With ωB97X-D3(BJ), we obtain for gaseous GaH3(CO) (name: carbonyltrihydridogallium) a zero-point energy of 0.742 eV, a lowest harmonic wavenumber of 159 cm-1 and a highest harmonic wavenumber of 2287 cm-1.

With ωB97X-D3(BJ), we obtain for gaseous Bi(NH2)2⁺ (singlet, cation of: diamidobismuth) a zero-point energy of 1.387 eV, a lowest harmonic wavenumber of 213 cm-1 and a highest harmonic wavenumber of 3690 cm-1.

Calculations on gaseous BMe(NEtMe) (name: (ethylmethylamido)(methyl)boron) with ωB97X-D3(BJ) yield a zero-point energy of 4.123 eV.

Calculations on gaseous B(allyl)Me2⁻ (doublet, anion of: (allyl)dimethylborane) with ωB97X-D3(BJ) (remark: the ion is at best metastable) yield a zero-point energy of 3.930 eV.

With ωB97X-D3(BJ), we obtain for gaseous RuO3F⁺ (singlet, cation of: fluorotrioxoruthenium) a zero-point energy of 0.356 eV, a lowest harmonic wavenumber of 262 cm-1 and a highest harmonic wavenumber of 1118 cm-1.

Calculations on gaseous InCl(NH2)⁻ (singlet, anion of: amidochloroindium) with ωB97X-D3(BJ) yield a zero-point energy of 0.659 eV, a lowest harmonic wavenumber of 131 cm-1 and a highest harmonic wavenumber of 3636 cm-1.

With ωB97X-D3(BJ), we obtain for gaseous Ir(Me-amd) (name: (N,N'-dimethylacetamidinato)iridium) a zero-point energy of 3.592 eV.

Calculations on gaseous CH2NH2⁻ (singlet, anion of: aminomethyl radical) with ωB97X-D3(BJ) (remark: the ion is at best metastable) yield a zero-point energy of 1.314 eV, a lowest harmonic wavenumber of 385 cm-1 and a highest harmonic wavenumber of 3548 cm-1.